Simulation summary

scalar-relativistic r2SCAN gives a neutral H atom interacting with a neutral Fe atom in vacuum (energies in the center-of-mass system, classical scattering by the repulsive branch of the lowest state identified) (remark: not checked against measurements) a diffusion cross-section Q⁽¹⁾ at E = 100 eV of 0.746 Å², a diffusion cross-section Q⁽¹⁾ at E = 300 eV of 0.348 Å², a diffusion cross-section Q⁽¹⁾ at E = 1000 eV of 0.121 Å² and a diffusion cross-section Q⁽¹⁾ at E = 3000 eV of 0.0347 Å². PBEsol on HSE06 geometries predicts that interstitial Ta in 4H-SiC [P63mc] (4H polytype, charge 0, spin 1/2, about C3v symmetry, nucleus: Ta with 6 C at 2.19 to 2.36 Å and 6 Si at 2.25 to 2.48 Å, part of the defect and with the most spin) has a net unpaired spin inside the atomic Voronoi polyhedron of 0.327 electrons. r2SCAN+rVV10 gives layered hexagonal (held flat) AlN with In on 8.33% of the cation sites (clamped to the wurtzite phase's (0001) plane at +1% biaxial strain, one quasi-random Al44In4N48 cell) an effective coordination number of Al of 3.6, a mean bond distance of Al to its bonded neighbours of 1.843 Å, an effective coordination number of In of 4.1, a mean bond distance of In to its bonded neighbours of 2.067 Å, an effective coordination number of N of 3.5 and a mean bond distance of N to its bonded neighbours of 1.852 Å. r2SCAN+rVV10 predicts that wurtzite AlN with Mg on 16.7% of the cation sites and Ta on 8.33% of the cation sites ((0001) film at +3% biaxial strain, one quasi-random Al36Mg8Ta4N48 cell, single domain) (remark: this method missed its lab check) has a piezoelectric modulus d$_{33}$,f of a laterally clamped film along the surface normal of 14.10 pm/V. DD-PBE0 gives the nitrogen-on-oxygen substitutional defect in InGaZnO$_4$ (amorphous, low density, 5.24 g/cm³) (O site with d(O–Zn) = 2.00 Å and d(O–In) = 2.04, 2.05 Å in the defect-free cell) (remark: a learned potential made the glass; not checked against measurements, and a related check on crystals missed; one site in one model) a (+/-) thermodynamic transition level below the conduction band edge of 1.17 eV and a (+/-) thermodynamic transition level above the valence band edge of 2.50 eV. ωB97M-V//r2SCAN+rVV10 gives SiI4 adsorbed on hydroxylated monoclinic HfO2(-111), with 2.3 terminal OH and 2.3 bridging OH per nm² (coverage 0.76 per nm², reacted: split into SiI3 (on Hf and O) and I (on Hf), 1 I-Si bond opened) (remark: not checked against measurements; other products may be lower) a reaction energy for chemisorption from the gas, with reaction at the surface (negative = exothermic) of -2.85 eV. rev-vdW-DF2 gives an in-layer tungsten interstitial in freestanding single-layer 2H-WS$_2$ biaxially compressed by 2% (remark: the same atoms are lower as another defect; not checked against measurements) a binding energy of the free neutral atom to the sheet (positive if bound) of 2.64 eV. DFT-r2SCAN gives the 49.1°[111] (0 1 -1)/(-4 5 -1) ATGB in fcc Ir (remark: not checked against measurements) a grain boundary energy (γ$_{gb}$) of 1.74 J m⁻². DFT-r2SCAN gives an O atom (bonded to 4 Zn; 2.97 Å from the defect) at an O vacancy holding one H (charge +1; as H on metal; the missing O was bonded to 4 Zn; nearest metals Zn at 1.8 Å, Zn at 1.8 Å, Zn at 2.4 Å, Zn at 2.9 Å and Zn at 3.1 Å) in amorphous In-Zn-O with In:Zn = 1:5 (remark: not checked against measurements; a learned potential made the glass; without the cell's charged background, about 0.2 eV higher per unit of positive charge; with the core hole its sign may differ) an initial-state O 1s binding energy relative to the average for oxygen in the defect-free film of 0.14 eV and an initial-state contribution to the O 1s binding energy shift, referenced to the same atom with no defect present of 0.12 eV. DFT-PBEsol gives the Si atom adsorbed on the Si-terminated (001) surface of Pt$_2$Si (space group I4/mmm) (most stable termination, unreconstructed) (remark: the same calculation in r2SCAN missed its lab check on pure metals' adatoms; this ideal face wouldn't be stable in equilibrium) a saddle-point energy for migration relative to the initial site of 0.25 eV and an activation energy for diffusion (formation + migration), stoichiometric crystal at 300 °C of 2.16 eV. transition-state theory on optB88-vdW//r2SCAN+rVV10 gives tetrakis(dimethylamido)hafnium adsorbed on a full inhibitor layer of 1,3-dimethylimidazol-2-ylidene (bound by IMe → C5H7N2* + ½ H2; 3.8 per nm²), less one molecule per cell, on bare Ru(0001) (1.57 nm² cell) (remark: not checked against measurements; with estimated vibrations) an Arrhenius desorption activation energy of the intact molecule at 250 °C of 1.11 eV, a 150 °C rate constant for desorption as the intact molecule, as log10(k/s⁻¹) of 5.9, a 250 °C rate constant for desorption as the intact molecule, as log10(k/s⁻¹) of 8.4 and a 350 °C rate constant for desorption as the intact molecule, as log10(k/s⁻¹) of 10.1. scalar-relativistic Hartree-Fock gives a neutral Ga atom interacting with a neutral Ir atom in vacuum (lowest-energy state found, with respect to the isolated atoms) (remark: not checked against measurements) a two-body interaction energy at 0.35 Å separation of 8264.7 eV, a two-body interaction energy at 0.4 Å separation of 5624.0 eV, a two-body interaction energy at 0.45 Å separation of 3960.9 eV, a two-body interaction energy at 0.5 Å separation of 2847.8 eV, a two-body interaction energy at 0.6 Å separation of 1491.3 eV and a two-body interaction energy at 0.7 Å separation of 816.6 eV. DFT-PBEsol gives Ta_3 on TiN(111):O, with O in all sites of the next N layer (before reaction with the surface) (remark: the same calculation in r2SCAN+rVV10 missed its lab check; rests on an intact structure that is metastable against reacting with the surface; an idealized termination) an energy of the heaped or upright form less the flat-lying form of -0.24 eV. rev-vdW-DF2//r2SCAN+rVV10 gives the etch step (*Si)SiF3 + Cl2(g) → *SiCl + SiClF3(g) (Cl2 breaking the last Si-Si back bond; once the site has reacted with 2 F2) on fluorine-passivated Si(100)-2×1 surface with one fluorine atom on each dimer atom (cell area 1.18 nm²) (remark: not checked against measurements; may include the relief of strain in an etched pit) a reaction energy from separated reactants to separated products of -2.97 eV. HSE06-D3//r2SCAN+rVV10 gives O$_3$ on β-Si$_3$N$_4$(0001) with 6.0 F and 6.0 NH per nm² (associative (non-dissociative) adsorption at 0.67 nm⁻²) (remark: not checked against measurements; the gap nearly closes, so it's sensitive to the cell and method) an adsorption energy (negative if bound) of -0.21 eV. RPBE//r2SCAN+rVV10 gives the etch step (*O)3Si(OCH3) + HCl(g) → (*O)3SiCl + CH3OH(g) (HCl replacing OCH3) on OH-terminated SiO$_2$(101) (α-cristobalite, single silanols, 4.9 OH nm⁻²) (cell area 1.63 nm²) (remark: not checked against measurements) an adsorption energy ΔE$_{ads}$ of the unreacted species (more negative = more strongly bound) of -0.12 eV, a reaction energy from separated reactants to separated products of 0.06 eV, a ΔE (separated reactants → adsorbed products) of 0.22 eV and an E$_{des}$ of the gaseous product of -0.16 eV. LAK ΔSCF on r2SCAN geometries gives an O atom (neighbours Ga at 1.90 Å (which has 5 O), In at 2.20 Å (5 O), In at 2.23 Å (6 O), In at 2.34 Å (5 O); 3.64 Å from the defect) at an O vacancy holding one H (charge -1; as H on metal; the missing O was bonded to 1 In and 2 Ga; nearest metals Ga at 1.9 Å, Ga at 2.0 Å, In at 2.2 Å, In at 3.1 Å and Ga at 3.2 Å) in amorphous In-Ga-O with In:Ga = 1:1 (remark: not checked against measurements; a learned potential made the glass; it may ionize in a larger cell; metals trap two of the electrons, and in HSE06 such forms are almost never as stable as charge +1; without the cell's charged background, about 0.2 eV higher per unit of positive charge) an O 1s core-level binding energy shift relative to the O average in the defect-free film of -0.56 eV. DFT-r2SCAN predicts that lithium- and indium-codoped wurtzite ZnO, with 8.33% and 8.33% of cation sites occupied, respectively (zero stress, one Zn$_{40}$Li$_4$In$_4$O$_{48}$ special quasirandom structure (SQS)) (remark: not checked against measurements) has an ε$_⊥$(0) relative to c at fixed strain of 9.23 and a static dielectric constant parallel to c at constant strain, ε$_∥$^S of 11.03. r2SCAN+rVV10 gives the short-circuited TaN(111)/wz-Ga$_{0.67}$Sc$_{0.33}$N(0001)/TaN(111) heterostructure with each electrode terminated by its Ta plane (8-cation-layer film, minority cations ordered in zigzag chains, rocksalt TaN electrodes strained to the film lattice, monodomain) (remark: not checked against measurements) a minimum in-plane principal strain applied to the electrode to match the film (positive for tension) of 6.5 % and a max. principal electrode strain for lattice matching to the film (tensile > 0) of 6.5 %. DFT (LDA) predicts that a (110) superlattice of rutile TiO2 and ZrO2 (2 and 2 cation planes in turn, stress-free, space group P-1, the ideal rutile cell's axes a ≤ b, single domain at 0 K and fixed strain) (remark: the same calculation in r2SCAN+rVV10 missed its lab check; undoped rutile TiO2 comes out much too soft) has a min. principal dielectric constant (static) of 26.8, a middle eigenvalue of ε$_{static}$ of 51.6 and a highest principal value of the static permittivity tensor of 82.0. r2SCAN-D4//ωB97X-D3(BJ) gives the O⁻ + PbCl⁺ ion-pair channel of gas-phase PbOCl under electron impact (remark: not checked against measurements) an E$_{th}$ (thermochemical, 0 K) of 8.83 eV. transition-state theory on r2SCAN+rVV10 gives a single Cu adatom on Ta(110) with Ge in a quarter of its top layer (remark: not checked against measurements; a lower site may have been missed; the clean slab's structure differs between functionals; the added element's arrangement is assumed; the prefactor is assumed, and may be tenfold off) a per-path rate constant for adatom exchange with a surface atom at 25 °C of 38000 s⁻¹, a per-path rate constant for adatom exchange with a surface atom at 100 °C of 1.5e+06 s⁻¹, a per-path rate constant for adatom exchange with a surface atom at 250 °C of 1e+08 s⁻¹ and a per-path rate constant for adatom exchange with a surface atom at 400 °C of 1.1e+09 s⁻¹. r2SCAN+rVV10 predicts that the ligand transfer O* + CCl4 → O-CCl3* + Cl*, which hands Cl to a top Sn atom (originally bonded to 5 O) on bare r-SnO$_2$(110) (r = rutile) (1.29 nm² supercell) (remark: sensitive to the slab's thickness; the saddle covers only part of the step; the saddle may be that of another motion) has a Cl-Sn separation at the saddle point (bond formed in the reaction) of 2.40 Å, a C-O separation at the saddle point (bond formed in the reaction) of 2.93 Å, a r(C-Cl) at the TS, bond broken of 3.76 Å and a lower limit of the imaginary vibrational frequency at the transition state of 32 cm-1. DFT-r2SCAN gives nitrogen substituting for oxygen in amorphous gallium zinc oxide with Ga:Zn = 1:1 (charge +1, as N bonded to an O, with O bonded to Zn at 1.94 Å, Ga at 1.98 Å, and N bonded to Ga at 1.94 Å, Ga at 1.96 Å, Ga at 2.01 Å) (remark: a learned potential made the glass) an O-N bond length of 1.570 Å, a highest harmonic LVM wavenumber of the defect in a rigid host of 764 cm-1, a Bader charge on that O atom of -0.88 e and a Bader charge on that N atom of -0.97 e.